According to LAK, W2NiB2 (Immm) (r2SCAN-relaxed structure, a < b < c) has a specific Sharvin conductance, (001) plane of 0.420 ×10¹⁵ S/m², a specific Sharvin conductance, (100) plane of 0.415 ×10¹⁵ S/m², a specific Sharvin conductance, (010) plane of 0.416 ×10¹⁵ S/m², a specific Sharvin conductance, (110) plane of 0.423 ×10¹⁵ S/m², a specific Sharvin conductance, (101) plane of 0.416 ×10¹⁵ S/m² and a specific Sharvin conductance, (011) plane of 0.415 ×10¹⁵ S/m².
According to ωB97M-V//PBE0-D3(BJ), the gas-phase reaction WO(OiPr)4 → WO(OiPr)3 + OiPr (remark: not checked against measurements) has a ΔH_diss(298 K) of the bond of 363.8 kJ mol⁻¹, a ΔG_r at 298 K and 1 bar of 300 kJ mol⁻¹, a ΔG_r at 500 K and 1 bar of 255 kJ mol⁻¹ and a ΔG_r at 700 K and 1 bar of 210 kJ mol⁻¹.
At the r2SCAN+rVV10 on rescaled r2SCAN geometries level, the V_N–O complex in TaN (P-62m) (O neighboring 5 Ta, incl. N vacancy formation, μ_O from O2(g), μ_N from pure N) (remark: not checked against measurements) shows an E_sol (no ZPE) of -0.61 eV and a ZPE-corrected solution energy (ZPE from r2SCAN) of -0.57 eV.
According to r2SCAN meta-GGA, an O atom (bonded to 3 In and 1 Zn; 3.95 Å from the defect) at interstitial H (charge -1; as H on metal; nearest metals Ga at 1.6 Å, Ga at 2.5 Å, In at 2.7 Å, Ga at 3.2 Å and Ga at 3.8 Å) in amorphous InGaZnO4 of low density (5.24 g/cm³) (remark: not checked against measurements; a learned potential made the glass; usually not the lowest form at this charge; without the cell's charged background, about 0.2 eV higher per unit of positive charge; with the core hole its sign may differ) has an initial-state chemical shift of the O 1s binding energy from its mean in the defect-free film of 0.46 eV and a ΔE_B(O 1s, initial state) with respect to the same site in the defect-free cell of 0.00 eV.
According to rev-vdW-DF2//r2SCAN+rVV10, the reaction O-H* + Si(nPr)(OMe)3 → O-Si(nPr)(OMe)2* + MeOH (first ligand exchange) on silanol-terminated SiO2(101) in the α-cristobalite structure, α_OH = 4.9 OH/nm² (single silanols only) (surface cell area 1.63 nm²) (remark: r2SCAN+rVV10 missed its lab check on barriers; a higher saddle may lie on the way) has an activation energy from the adsorbed state of 0.99 eV, a TS energy vs. separated reactants of -0.01 eV and a reverse activation energy from the adsorbed products of 1.08 eV.
According to r2SCAN+rVV10, one Al atom on free-standing pristine monolayer GaS (at the transition state for passing through) has a distortion energy of the sheet of 3.06 eV.
According to PBEsol on r2SCAN geometries, one impact of a neutral 5 eV Ar atom on graphite(0001) (incident at 45° from the normal, on a line that passes 1.26 Å from C at the top and 0.43 Å from C at the top, slab at 0 K, at the moment of the greatest force on the projectile) (remark: not checked against measurements; one trajectory, not a mean) has a potential energy U, with U = 0 for the slab at rest and the projectile infinitely far away of 1.56 eV.
According to ωB97M-V/SMD//B3LYP-D4 with no outer waters, the aqueous conversion of [Mn(HO2)2(H2O)4] (octahedral, sextet, ligand bound by 2 O, protonated at O ×2) to [Mn(HO2)2(H2O)3] (trigonal bipyramidal, sextet, ligand bound by 2 O, protonated at O ×2) (balanced by liquid water; ligand, in any protonation state: peroxide) (remark: not checked against measurements) has a change in standard Gibbs free energy at 25 °C of 0.7 kJ mol⁻¹.